Task: estimate the PBE result for substitutional C on the N site (next to 3 Ga and 1 Sc) in Ga2ScN3 in P6_3mc (1 in 24).
Answer: substitutional energy 3.3 eV

Q: What does PBEsol give for a thin (001)-oriented layer of LiTiO2 (about 8 Å thick, with In for the outermost Ti)?
A: The electronic density of states near the Fermi level (within about 0.2 eV) is 0.226 states/eV per atom.

Task: estimate the PBEsol result for ThCr2Si2-type BaPd2As2 in I4/mmm.
Answer: formation energy from the elements -0.8 eV atom⁻¹

Q: What does PBEsol give for Sc3B2AlN6 in Cm?
A: The average volume per atom is 12 Å^3/atom.

Q: What does PBE give for the (010) HfTiSi4 surface in Amm2 (7.2 Å film)?
A: The WF is 4.5 eV.

Task: estimate the PBEsol result for the (001) gamma-tin(II) fluoride surface in P4_12_12 (8.2 Å film).
Answer: calculated VBM–CBM gap 3.6 eV

Q: What does PBE give for the (010) surface of MgCd2S3 in Imm2 (18.4 Å film)?
A: The VBM depth below vacuum is 6.3 eV.

Task: estimate the PBEsol result for the (110) chalcopyrite copper gallium selenide surface (4.0 Å film).
Answer: VBM depth below vacuum 5.6 eV